Simulation summary

1. Al(EtCp) adsorbed on Al-terminated Ni2Al3(10-11): rev-vdW-DF2 zero-point energy change on adsorption (ΔZPE) 0.01 eV, net atoms-in-molecules (AIM) charge of the adsorbate -0.06 e, adsorbate-induced work function change, one adsorbate per 1.21 nm² -0.12 eV, highest harmonic wavenumber of the adsorbate 3151 cm⁻¹
2. SiI<sub>3</sub>CH<sub>2</sub>CHCH<sub>2</sub>(ads) on CoSi<sub>2</sub>(110) with Co/Si termination: rev-vdW-DF2 zero-point energy change on adsorption (ΔZPE) 0.03 eV, net atoms-in-molecules (AIM) charge of the adsorbate -1.12 e, adsorbate-induced work function change, one adsorbate per 1.21 nm² -0.55 eV, highest harmonic wavenumber of the adsorbate 2962 cm⁻¹